Task: estimate the PET-OMat-S (machine-learned potential) result for the (10-10) surface of Zr3Ru2NiGa3 in P-62m (18.4 Å film).
Answer: surface energy per unit area 1.78 J m-2

Task: estimate the PBEsol result for a Tl5BiSe4(1 1 0) slab in C2/m, no. 12 (8.3 Å thick film).
Answer: surface energy per unit area 0.28 J m-2

Q: What does PBEsol give for a Ca4InSb(1 0 1) slab in P4/mmm, no. 123 (8.6 Å thick film)?
A: The surface energy per unit area is 0.48 J m-2.

Task: estimate the r2SCAN+D4 result for an ordered Cd0.4Hg0.2Zn0.4Se(11-20) slab in R3m, no. 160 (4.2 Å thick film) (remark: doubtful: it includes the strain energy of another functional's geometry).
Answer: surface energy per unit area 0.34 J m-2

Q: What does HSE06 give for an Y3RhGa3Sn2(10-10) slab in P-62m, no. 189 (18.6 Å thick film) (remark: doubtful: it includes the strain energy of another functional's geometry)?
A: The surface energy per unit area is 0.90 J m-2.

Task: estimate the HSEsol result for a Hg3SSe2(0 1 0) slab in Cc, no. 9 (19.3 Å thick film) (remark: doubtful: it includes the strain energy of another functional's geometry).
Answer: surface energy per unit area 0.22 J m-2

Q: What does MACE-MPA-0 (machine-learned potential) give for a CaLa2ZrO6(0 1 0) slab in P21/c, no. 14 (9.0 Å thick film)?
A: The surface energy per unit area is 0.92 J m-2.

Q: What does r²SCAN give for a Ba2Cu2O3(1 0 0) slab in C2/m, no. 12 (19.4 Å thick film)?
A: The surface energy per unit area is 0.55 J m-2.

Task: estimate the MS-B86bl result for a ScNbO4(1 1 0) slab in C2/m, no. 12 (3.7 Å thick film) (remark: doubtful: it includes the strain energy of another functional's geometry).
Answer: surface energy per unit area 0.46 J m-2

Task: estimate the rev-vdW-DF2 result for a Rh3In(1 0 0) slab in I4/mmm, no. 139 (5.9 Å thick film) (remark: doubtful: it includes the strain energy of another functional's geometry).
Answer: surface energy per unit area 2.07 J m-2

Q: What does SCAN give for a zircon-type ScAsO4(1 1 0) slab (9.5 Å thick film) (remark: doubtful: it includes the strain energy of another functional's geometry)?
A: The surface energy per unit area is 1.00 J m-2.

Task: estimate the MEAM (force field) result for the (010) surface of Pt5Cu7 in C2/m (4.0 Å film).
Answer: surface energy per unit area 1.53 J m-2

Task: estimate the rev-vdW-DF2 result for a MgY2Rh3(10-10) slab in P-3m1, no. 164 (8.1 Å thick film) (remark: doubtful: it includes the strain energy of another functional's geometry).
Answer: surface energy per unit area 1.73 J m-2

Q: What does PET-OMat-S (machine-learned potential) give for a BaCa2Sn(0 0 1) slab in Cmcm, no. 63 (9.0 Å thick film)?
A: The surface energy per unit area is 0.41 J m-2.

Task: estimate the r2SCAN+D3(BJ) result for an Ag4SiSe4(0 1 0) slab in Cm, no. 8 (8.8 Å thick film) (remark: doubtful: it includes the strain energy of another functional's geometry).
Answer: surface energy per unit area 0.40 J m-2

Q: What does r²SCAN give for an ordered Ta0.5Nb0.5W(1 1 0) slab in P4/mmm, no. 123 (4.5 Å thick film)?
A: The surface energy per unit area is 3.02 J m-2.